Computed values

- intermetallic VW$_3$Mo$_6$ (P2$_1$/m, no. 11): DFT (r2SCAN) plasma frequency 6.99 eV, rms Fermi velocity 7.93 ×10⁵ m/s, resistivity times mean free path 8.31 ×10⁻¹⁶ Ω m², lowest plasma frequency 6.95 eV, highest plasma frequency 7.04 eV, resistivity times mean free path along best axis 7.79 ×10⁻¹⁶ Ω m²
- intermetallic V$_2$CrPd$_8$ (C2/m, no. 12): DFT (r2SCAN) mean Bader basin volume (V) 10.1 Å³, mean Bader basin volume (Cr) 10.9 Å³, mean Bader basin volume (Pd) 16.3 Å³
- Ir$_4$Sr$_2$GeAs$_3$ (P$\bar{4}$m2, no. 115): DFT (r2SCAN) states at the Fermi level 0.32 per eV per atom
- yttrium rhodium silicide Y$_3$Rh$_6$Si$_5$ (Pmmn, no. 59): DFT (r2SCAN) nearest neighbours (Rh–Si) 2.34 Å, nearest neighbours (Y–Si) 2.88 Å, nearest neighbours (Y–Rh) 2.98 Å
- Cs3Ge2Br3Cl4 (Imm2): r2SCAN+rVV10 band centre from the valence band top (filled shells, Br 4p) -3.02 eV, electrons per atom (filled shells, Cl 3p) 5.6, band centre from the valence band top (filled shells, Cl 3p) -3.50 eV
- Sc2NiGa5 (I4/mmm): DFT (r2SCAN) net magnetic moment 0.00 μB per atom
- intermetallic BaZnAl (P$\bar{6}$m2, no. 187): DFT (r2SCAN) electrons per atom (filled shells, Ba 5p) 6.0, band centre from the Fermi level (filled shells, Ba 5p) -13.72 eV, electrons per atom (filled shells, Zn 3d) 10, band centre from the Fermi level (filled shells, Zn 3d) -7.18 eV, electrons per atom (filled shells, Al 3p) 3.2, band centre from the Fermi level (filled shells, Al 3p) -1.34 eV
- RbAcSnS4 (P21/m): r2SCAN+rVV10 mean electron effective mass 0.78 electron masses